At the B3LYP-D4/C-PCM level, the aqueous oxidation of the Si-Sb bond of SiH2(OH)-SbH2 (a cluster model of antimony-doped silicon) by H2SO5 (concerted oxidation pathway, 3 extra explicit waters, 1 mol L⁻¹ pre-associated etchant) (remark: this method missed its lab check; a lower path may exist) shows a Gibbs free energy increase at 25 °C between the two points that define the ωB97M-V barrier of 61.8 kJ/mol.
According to B3LYP-D4/C-PCM, the rupture of the Si–N linkage of Si(NHSiH3)F2-NHSiH3, a molecular model of silicon nitride, by F⁻ together with NH4⁺ in aqueous medium (microsolvated by 3 additional H2O, c(preassociated etchant) = 1 mol/L, associative path) (remark: this method missed its lab check; a lower path may exist; ωB97M-V's Si-N barriers are far below those from measured etch rates) has a Gibbs free energy increase at 25 °C between the two points that define the ωB97M-V barrier of 61.1 kJ/mol.
According to B3LYP-D4/C-PCM, aqueous HCl etching of the Hf–O bond of Hf(OH)3-OAl(OH)2(H2O) (cluster model of doped/mixed HfO2) (reactants plus 3 explicit H2O, preformed etchant complex conc. 1 M, direct non-adduct route) (remark: this method missed its lab check; the metal has fewer neighbors than in many solids, so may react far more easily than its film; the metal may hold too few waters; ωB97M-V's barriers on metals are below measured ones; forms with a further bridge, which can be much lower, were left out) has a Gibbs free energy increase at 25 °C between the two points that define the ωB97M-V barrier of 77.4 kJ/mol.
According to B3LYP-D4/C-PCM, the aqueous cleavage of the Si-O bond of SiH(GeH3)2-OH (a cluster model of SiGe) by OH⁻ (3 additional explicit water molecules, 1 M etchant, associative mechanism) (remark: this method missed its lab check) has a Gibbs free energy increase at 25 °C between the two points that define the ωB97M-V barrier of 67.9 kJ/mol.
At the B3LYP-D4/C-PCM level, aqueous ring-opening hydrolysis of SiF2NH(SiH2NH) (a cluster representing silicon nitride) via H3PO4-assisted Si–N cleavage at SiF2-NH (3 additional explicit water molecules, 1 M etchant, associative mechanism) (remark: this method missed its lab check; another path, with a much lower barrier, may be taken instead; ωB97M-V's Si-N barriers are far below those from measured etch rates) shows a Gibbs free energy increase at 25 °C between the two points that define the ωB97M-V barrier of 58.4 kJ/mol.
At the B3LYP-D4/C-PCM level, aqueous etching of the Si–O linkage of the cluster Si(OH)3-OB(OH)2, modelling borosilicate glass, by OH⁻ and N(CH3)4⁺ (microsolvated by 3 additional H2O, c(preassociated etchant) = 1 mol/L, associative path) (remark: this method missed its lab check) shows a Gibbs free energy increase at 25 °C between the two points that define the ωB97M-V barrier of 70.4 kJ/mol.
At the B3LYP-D4/C-PCM level, aqueous HF2⁻ cleavage of the Si-O bond of Si(OH)2-O in a Si(OH)2O(SiH2O)4 ring cluster for SiO2 (3 additional explicit water molecules, 1 M etchant, associative mechanism) (remark: this method missed its lab check; rough, as its top isn't a saddle) shows a Gibbs free energy increase at 25 °C between the two points that define the ωB97M-V barrier of 52.8 kJ/mol.
At the B3LYP-D4/C-PCM level, Si–N bond cleavage in Si(CH3)2(NH2)-NHSiH3 (SiCN cluster model) by two HF molecules in aqueous solution (microsolvated by 3 additional H2O, c(preassociated etchant) = 1 mol/L, associative path) (remark: this method missed its lab check; ωB97M-V's Si-N barriers are far below those from measured etch rates) shows a Gibbs free energy increase at 25 °C between the two points that define the ωB97M-V barrier of 40.0 kJ/mol.
According to B3LYP-D4/C-PCM, Si-C bond breaking by the HF/H3O⁺ pair in the water-solvated Si(OSiH3)(OH)2-CH3 cluster model of a low-dielectric-constant organosilicate (microsolvated by 3 additional H2O, c(preassociated etchant) = 1 mol/L, associative path) (remark: this method missed its lab check) has a Gibbs free energy increase at 25 °C between the two points that define the ωB97M-V barrier of 175.3 kJ/mol.
According to B3LYP-D4/C-PCM, the aqueous Si(OH)3-H + NH2O⁻ reaction (Si-H bond broken) (3 additional explicit water molecules, 1 M etchant, associative mechanism) (remark: this method missed its lab check) has a Gibbs free energy increase at 25 °C between the two points that define the ωB97M-V barrier of 93.6 kJ/mol.
According to B3LYP-D4/C-PCM, the aqueous cleavage of the Ge-H bond of GeH(SiH3)2-H (a cluster model of SiGe) by HF2⁻ with NH4⁺ (3 further explicit waters, etchant at 1 mol/L, its parts already together, direct path with no adduct) (remark: this method missed its lab check; ωB97M-V's barriers for Ge and SiGe are far above those from measured etch rates) has a Gibbs free energy increase at 25 °C between the two points that define the ωB97M-V barrier of 134.8 kJ/mol.
According to B3LYP-D4/C-PCM, the wet chemical oxidation of the Cd-Te bond in CdTe (cluster model Cd(OH)(H2O)2-TeH) by aqueous Br2 (with 3 extra water molecules treated explicitly, 1 mol L⁻¹ etchant, oxidation via a multistep mechanism) (remark: this method missed its lab check; rough, as its top isn't a saddle; the metal has fewer neighbors than in many solids, so may react far more easily than its film; the metal may hold too few waters; ωB97M-V's barriers on metals are below measured ones) has a Gibbs free energy increase at 25 °C between the two points that define the ωB97M-V barrier of 7.1 kJ/mol.